β-Si3N4(0001) with 6.0 OH and 6.0 NH per nm², etch step (*N)2(*NH)SiF + HF(g) → (*N)2SiF2···*NH2 (HF adding across the Si-N back bond (to *NH)), 1.50 nm² cell; HSE06-D3(BJ)//r²SCAN+rVV10 with a CCSD(T) cluster correction (remark: not checked against measurements; the surface is metastable, as it has a lower form); energy of adsorption before reaction (negative = favourable): -0.55 eV
ordered In0.25Al0.75As (P-43m, No. 215), Ru_Al defect, alloy with ordered site occupancies, growth conditions best suited to forming the defect, μ_Ru − μ_Ru(elemental) = -0.6 eV, μ_Al − μ_Al(elemental) = -0.88 eV; r²SCAN with HSE06 band edges (remark: not checked against measurements); E_form at the VBM (q = +3): 2.46 eV; E_form at the VBM (q = +2): 1.85 eV; E_form at the VBM (q = +1): 1.75 eV; E_form at the VBM (q = 0): 2.59 eV; E_form at the VBM (q = -1): 4.10 eV; E_form at the VBM (q = -2): 6.04 eV
amorphous In-Ga-Zn-O (In:Ga:Zn = 3:2:1), In atom (bonded to 5 O at 2.06 to 2.25 Å), defect-free quenched configuration #5; LAK on r²SCAN geometries (remark: such values missed their lab check, which had only other elements; a learned potential made the glass); ¹¹⁵In quadrupole coupling C_Q (eQV_zz/h): 271 MHz
InAlP2 (P-4m2) with C on 12.5% of the Al sites (1.4×10²¹ cm⁻³), ordered alloy, periodic array of neutral dopants, at the undoped r2SCAN lattice, site symmetry m, no spin-orbit coupling; TASK on r²SCAN geometries (remark: not checked against measurements; another form is close in energy, and other methods may prefer it); net magnetic moment per dopant: 1 μ_B; magnetic moment of the carbon atom: 0.38 μ_B; spin moment on the atoms adjacent to C: 0.01 μ_B
amorphous In-Ga-Zn-O (In:Ga:Zn = 3:1:1), H atom (neighbours Zn at 1.73 Å (which has 3 O), In at 1.98 Å (5 O); nearest O at 2.72 and 2.83 Å) at an O vacancy holding one H (charge 0; as H on metal; the missing O was bonded to 2 In and 2 Zn; nearest metals Zn at 1.9 Å, In at 2.3 Å, In at 2.3 Å, Zn at 2.5 Å and Zn at 3.1 Å); HSE06 on r²SCAN geometries (remark: a learned potential made the glass; it may ionize in a larger cell; this form is never the stable one in HSE06); site-projected s spin magnetisation (PAW sphere): 0.018 electrons
molybdenum mononitride (Pnma, No. 62), scandium diffusion by exchange with a vacancy, on the Mo site, paired with a V_Mo, axes b < c < a; PBEsol on r²SCAN geometries (remark: not checked against measurements; the perfect host can distort, which makes this less sure; a structure wasn't relaxed in its final electronic state); solute–vacancy binding energy (positive = attractive): 0.32 eV
(111) face of bare rhodium, ordered monolayer of the alcohol C10H5F17O (R-OH → RO* + ½ H2, R = 1H,1H,2H,2H-perfluorodecyl), packing density 2.3 molecules/nm², 1 per supercell; optB88-vdW on rev-vdW-DF2 geometries (remark: not checked against measurements; noisy by about 0.05 eV); work function of the surface without the monolayer: 5.47 eV
amorphous In-Ga-Zn-O (In:Ga:Zn = 2:1:3), O atom (neighbours In at 2.05 Å (which has 5 O), Zn at 2.16 Å (5 O), In at 2.28 Å (6 O), In at 2.29 Å (6 O)), pristine, quenched model 6, 1 eV broadening, energies calibrated against the measured ZnO peak; LAK with a full core hole on r²SCAN geometries (remark: such values missed their lab check; a learned potential made the glass); O K-edge absorption onset at a cross section of 0.25 Mb: 531.07 eV; centroid energy of the O K-edge absorption spectrum between 528 and 548 eV: 538.05 eV; position of the 1st of 2 absorption peaks at the O K edge: 532.9 eV; energy of the 2nd of 2 peaks in the O K-edge XANES: 539.9 eV
diamond-cubic germanium, V_Ge–In_Ge, at the measured lattice, charge 0, spin 1/2, about C2h symmetry, nucleus: Ge with 3 Ge at 2.46 to 2.50 Å and 1 In at 2.87 Å, with the most spin, mean of 2 alike; PBEsol on HSE06 geometries (remark: probably depends on the cell's size; sensitive to the k-mesh; rough, as it's sensitive to the k-mesh; the isotropic part lacks core polarization); ⁷³Ge Fermi contact hyperfine interaction: -41.1 MHz; ⁷³Ge anisotropic hf coupling A_aniso (A∥ = A_iso + 2A_aniso): -2.73 MHz
GeSe2 in non-crystalline form, reaction Ge-Se + HCl → Ge-Cl + H-Se of one molecule with one Ge-Se bond, one typical scissile bond of 2.35 Å in the bare host, first coordination shell of the Ge to be attacked: 4 Se, of the leaving Se: 2 Ge subtending 107°; r²SCAN+rVV10 (remark: a learned potential made the glass); Bader charge on the attacked Ge atom: 0.99 e; Bader charge of the leaving selenium: -0.47 e
reaction SiH3CH3* → CH3* + SiH3* on Si-terminated PtSi(011) (axes b < a < c) precovered with 4.4 PF3 per nm², simulation cell of 1.58 nm² in the surface plane; harmonic transition-state theory on optB88-vdW//rev-vdW-DF2 (remark: the same calculation in rev-vdW-DF2 missed its lab check on clean surfaces' barriers; the layer rearranges into a lower form than its reference; an adsorbed state may be short-lived; counts from the reactant's rearranged layer; the search may have missed a lower arrangement of the layer); log10 of the reverse rate coefficient in s⁻¹ per surface site at 300 °C, for unit coverages of the reacting species: -7.8
(111) face of bare iridium, ordered monolayer of the alcohol C18H38O (R-OH → RO* + ½ H2, R = octadecyl), packing density 4.49 molecules/nm², 2 per supercell; optB88-vdW on rev-vdW-DF2 geometries (remark: not checked against measurements; noisy by about 0.05 eV); work function of the surface without the monolayer: 5.77 eV
a Ge dangling bond (backed by two Si and one Ge) near the interface of SiO2 on relaxed Si0.5Ge0.5(001), 0.5 Å into the Si0.5Ge0.5 from interface 2, total charge 0, reaction: Ge• + NH3 → Ge-NH2 + H; r²SCAN+rVV10 (remark: one path at one site in one model; the bonds that change differ from those named; the released atom ends up bonded, not free; not checked against measurements); transition-state energy relative to the isolated neutral dangling bond and gas-phase NH3: 0.65 eV; final-state energy relative to the isolated neutral dangling bond and gas-phase NH3: 0.26 eV
baddeleyite (zirconia), V_O–Cl_O, charge 0, spin 1/2, on the O site with 3 Zr at a mean 2.09 Å and the O site with 3 Zr at a mean 2.09 Å, about C1 symmetry, nucleus: O with 4 Zr at 2.14 to 2.27 Å, 3.78 Å from the atom with the most spin; DD-PBE0 on HSE06 geometries; ¹⁷O hyperfine coupling (Axx + Ayy + Azz)/3: -1.41 MHz; ¹⁷O dipolar hyperfine coupling T (A∥ = a_iso + 2T): -2.46 MHz; e²qQ/h for ¹⁷O: -0.54 MHz; net unpaired spin inside the atomic Voronoi polyhedron: 0.031 electrons
amorphous InGaO_x (In/Ga = 3/1), O atom (bonded to 2 In and 1 Ga at 1.85 to 2.22 Å), defect-free quenched configuration #5; r²SCAN with semicore states (remark: such values missed their lab check; a learned potential made the glass); ¹⁷O quadrupole coupling constant (C_Q): 5.64 MHz
unfunctionalized (0001) face of hexagonal La2O3, N atom (bonded to 2 C and Hf) of intact adsorbed Hf(NMe2)4, adsorption density 0.83 nm⁻²; PBEsol ΔSCF on r²SCAN+rVV10 geometries (remark: not checked against measurements; a little less sure, as it converged slowly); N 1s binding energy shift relative to N bonded to 2 C and one Hf in gas-phase TDMAH: -1.21 eV